Simulation summary

Compound, Symmetry, System, Functional, Remark, Result, measured
BN, F-43m, "N on B's site, net spin 1 μB at charge +1 and 0 μB at charge 0", r2SCAN, this method missed its lab check, transition level above valence band (+1/0) 2.35 eV; transition level below conduction band (+1/0) 2.65 eV, -
Bi1 Sb1 Te3, P2/m, "Ru-for-Sb substitution, an ordered alloy", HSE06, "an unsure finite-size correction; spin-orbit coupling matters here, and is left out; less sure for a partly filled d or f shell; this method missed its lab check", transition level above valence band (0/-1) 0.07 eV; transition level below conduction band (0/-1) 0.56 eV, -
Al8 As7 Sb1, F4̄3m, "K-for-Al substitution, an ordered alloy, on the 16e site with 4 As neighbours at a mean 2.48 Å", HSE06, a less sure level, transition level above valence band (0/-1) 0.57 eV; transition level below conduction band (0/-1) 1.09 eV, -
Al1 As1, -, "vanadium-for-Al substitution, net spin 2 μB at charge 0 and 3 μB at charge -1", r2SCAN, this method missed its lab check, transition level above valence band (0/-1) 1.61 eV; transition level below conduction band (0/-1) 0.20 eV, -
rutile GeO₂, P4₂/mnm, "As-for-Ge substitution paired with an As-for-Ge substitution, in its lowest form at each charge", DD-r²SCAN, the pair may not be bound; its two charges lie on unlike sites or axes; not checked against measurements, transition level above valence band (+2/0) 4.06 eV; pressure coefficient of the transition level's height above the valence band (+2/0) 31 meV/GPa; pressure coefficient of the transition level's depth below the conduction band (+2/0) 21 meV/GPa, -
Al1 N1, -, "Ti-for-Al substitution, net spin 1 μB at charge 0 and 2 μB at charge -1", DD-r²SCAN, -, transition level above valence band (0/-1) 5.35 eV; transition level below conduction band (0/-1) 1.30 eV, -
Mg1 Se8 Zn7, F4̄3m, "Zr-for-Zn substitution, an ordered alloy, on the 4b site with 4 Se neighbours at a mean 2.47 Å", DD-RSH-CAM, less sure for a partly filled d or f shell, transition level above valence band (+2/+1) 1.63 eV; transition level below conduction band (+2/+1) 1.58 eV; transition level above valence band (+1/0) 2.60 eV; transition level below conduction band (+1/0) 0.60 eV, -
theta-Al₂O₃, -, "O-site vacancy, on the O site with 3 Al neighbours at a mean 1.83 Å, net spin 0 μB at charge +2 and 1 μB at charge +1", HSE06, one charge is never the lowest (negative U), transition level above valence band (+2/+1) 3.64 eV; transition level below conduction band (+2/+1) 2.93 eV, -
cubic SrTiO₃, -, K-for-Ti substitution, HSE06, the host's gap is unsure, transition level above valence band (-1/-3) 1.38 eV; transition level below conduction band (-1/-3) 1.95 eV, -
Ge, -, "substitutional Hg, in its lowest form at each charge", HSE06, -, transition level above valence band (-1/-2) 0.31 eV; pressure coefficient of the transition level's height above the valence band (-1/-2) 10 meV/GPa; pressure coefficient of the transition level's depth below the conduction band (-1/-2) 40 meV/GPa, "Ge (Fd-3m): defect level above the valence band = 0.087 eV (for Hg, double acceptor, first level)"
interstitial Li inside the layer in free-standing monolayer 2H-MoTe2, -, -, dielectric-dependent range-separated hybrid r²SCAN, the same atoms are lower as another defect; a charge is only barely stable; such values missed their lab check, transition level above valence band (+1/0) 0.11 eV; transition level below conduction band (+1/0) 1.79 eV; transition level relative to the vacuum level (+1/0) -5.29 eV, -
C1 N4 Si2, Aea2, Mg-for-C substitution, r²SCAN with HSE06 band edges, an unsure finite-size correction; the host's gap may be too narrow, transition level above valence band (+3/+2) 1.60 eV; transition level below conduction band (+3/+2) 4.17 eV, -
Cd1 Mg3 Te4, P4̄3m, "C-for-Mg substitution, an ordered alloy", DD-RSH-CAM, "spin-orbit coupling matters here, and is left out", transition level above valence band (+2/+1) 0.95 eV; transition level below conduction band (+2/+1) 2.41 eV; transition level above valence band (+1/0) 1.35 eV; transition level below conduction band (+1/0) 2.01 eV; transition level above valence band (0/-1) 2.39 eV; transition level below conduction band (0/-1) 0.97 eV, -
monoclinic HfO₂, -, "Sn-for-Hf substitution paired with a C-for-O substitution, on the O site with 3 Hf neighbours at a mean 2.08 Å, net spin 2 μB at charge 0 and 1 μB at charge -1, in a metastable form at charge -1", HSE06, one charge is never the lowest (negative U); the spin is unsure, transition level above valence band (0/-1) 3.15 eV; transition level below conduction band (0/-1) 2.57 eV, -
an adatom of Au on free-standing monolayer WSe2 (2H) under 2% biaxial tension, -, -, rev-vdW-DF2, its spin or shape changed in this method; such values missed their lab check, transition level above valence band (+1/0) -0.01 eV; transition level below conduction band (+1/0) 1.37 eV; transition level relative to the vacuum level (+1/0) -5.41 eV; transition level above valence band (0/-1) 1.18 eV; transition level below conduction band (0/-1) 0.18 eV; transition level relative to the vacuum level (0/-1) -4.22 eV, -
Dy2 O3, Ia3̄, P-for-O substitution, r²SCAN with HSE06 band edges, an unsure finite-size correction; the host's gap may be too narrow; this method missed its lab check; 4f levels left out, transition level above valence band (+7/+5) 1.00 eV; transition level below conduction band (+7/+5) 4.45 eV, -
Ga1 P1, -, "P-site vacancy paired with a Cd-for-Ga substitution, in its lowest form at each charge", HSE06, not checked against measurements, transition level above valence band (0/-1) 1.57 eV; pressure coefficient of the transition level's height above the valence band (0/-1) -20 meV/GPa; pressure coefficient of the transition level's depth below the conduction band (0/-1) 0 meV/GPa, -
4H-SiC, -, "P-for-Si substitution paired with C on the Si site, on the quasi-cubic site of Si and the quasi-cubic site of Si, net spin 1 μB at charge 0 and 0 μB at charge -1", HISS, one charge is never the lowest (negative U); this method missed its lab check, transition level above valence band (0/-1) 3.37 eV; transition level below conduction band (0/-1) 0.31 eV, -
hexagonal La₂O₃, P3̄m1, "Ni-for-La substitution, net spin 2 μB at charge -1 and 1 μB at charge -2, in a metastable form at charge -1", DD-r²SCAN, it has rearranged away from the named sites, transition level above valence band (-1/-2) 4.04 eV; transition level below conduction band (-1/-2) 2.00 eV, -
Ga1 N1, -, "Ta interstitial, net spin 0 μB at charge +3 and 1 μB at charge +2", HSE06, the same atoms are lower as another defect, transition level above valence band (+3/+2) 2.22 eV; transition level below conduction band (+3/+2) 1.00 eV, -
Hf1 O4 Zr1, Pc, "Y-for-Zr substitution paired with a N-for-O substitution, an ordered alloy, in its lowest form at each charge", r2SCAN, not checked against measurements, transition level above valence band (+2/+1) 0.91 eV; pressure coefficient of the transition level's height above the valence band (+2/+1) -3 meV/GPa; pressure coefficient of the transition level's depth below the conduction band (+2/+1) 16 meV/GPa, -
cuprite Cu₂O, -, "Cl-for-O substitution paired with a Cl-for-O substitution, in its lowest form at each charge", HSE06, not checked against measurements, transition level above valence band (+1/0) 0.98 eV; pressure coefficient of the transition level's height above the valence band (+1/0) -112 meV/GPa; pressure coefficient of the transition level's depth below the conduction band (+1/0) 136 meV/GPa, -
anatase TiO₂, -, "Mg-for-Ti substitution, net spin 2 μB at charge +2 and 1 μB at charge +1", r2SCAN, the same atoms are lower as another defect; one charge would lose its carrier to a band; the host itself traps this carrier about as well; this method missed its lab check, transition level above valence band (+2/+1) -0.05 eV; transition level below conduction band (+2/+1) 2.57 eV, -
macedonite (PbTiO₃), -, Pt-for-Pb substitution, G0W0@r²SCAN + r²SCAN relaxation energies, "spin-orbit coupling matters here, and is left out; less sure for a partly filled d or f shell; a charge may not be stable; the host's gap is unsure; not converged with the cell's size; not checked against measurements", transition level above valence band (+2/+1) 0.28 eV; transition level above valence band (+1/0) 0.14 eV, -
β-Si₃N₄, -, "B-for-Si substitution paired with an Al-for-Si substitution, in its lowest form at each charge", DD-r²SCAN, its two charges lie on unlike sites or axes; not checked against measurements, transition level above valence band (0/-1) 1.32 eV; pressure coefficient of the transition level's height above the valence band (0/-1) -10 meV/GPa; pressure coefficient of the transition level's depth below the conduction band (0/-1) 24 meV/GPa, -
Co adatom on a freestanding 1T-phase HfS₂ monolayer, -, -, dielectric-dependent range-separated hybrid r²SCAN, such values missed their lab check, transition level above valence band (+2/+1) 0.48 eV; transition level below conduction band (+2/+1) 2.57 eV; transition level relative to the vacuum level (+2/+1) -7.01 eV, -
cubic BAs, -, "H interstitial, net spin 0 μB at charge +1 and 1 μB at charge 0", HSE06, -, transition level above valence band (+1/0) 0.64 eV; transition level below conduction band (+1/0) 1.19 eV, -
Si2N2O, Cmc21, "B on Si's site, net spin 1 μB at charge 0 and 0 μB at charge -1", HISS, this method missed its lab check, transition level above valence band (0/-1) 1.56 eV; transition level below conduction band (0/-1) 5.87 eV, -
Mg1 Se2 Zn1, P4̄m2, "Ir-for-Mg substitution, an ordered alloy", HSE06, "spin-orbit coupling matters here, and is left out; less sure for a partly filled d or f shell; the host's gap may be too narrow", transition level above valence band (+2/+1) 0.39 eV; transition level below conduction band (+2/+1) 2.55 eV; transition level above valence band (+1/0) 1.02 eV; transition level below conduction band (+1/0) 1.92 eV; transition level above valence band (0/-1) 2.52 eV; transition level below conduction band (0/-1) 0.43 eV, -
orthorhombic SrBi₂Ta₂O₉, Cmc2₁, Cr-for-Ta substitution, r²SCAN with HSE06 band edges, less sure for a partly filled d or f shell; a charge may not be stable; the host's gap is unsure; this method missed its lab check, transition level above valence band (0/-1) 1.79 eV; transition level below conduction band (0/-1) 1.98 eV; transition level above valence band (-1/-2) 1.99 eV; transition level below conduction band (-1/-2) 1.78 eV, -
α-quartz SiO2, P3221, "S on O's site next to a vacancy of Si, in its lowest form at each charge", HSE06, not checked against measurements, transition level above valence band (+2/0) 3.92 eV, -
luzonite-type Ga₃AlAs₄, -, "C-for-Ga substitution, an ordered alloy", r²SCAN with HSE06 band edges, this method missed its lab check, transition level above valence band (+1/0) 1.06 eV; transition level below conduction band (+1/0) 0.61 eV; transition level above valence band (0/-1) 1.38 eV; transition level below conduction band (0/-1) 0.30 eV, -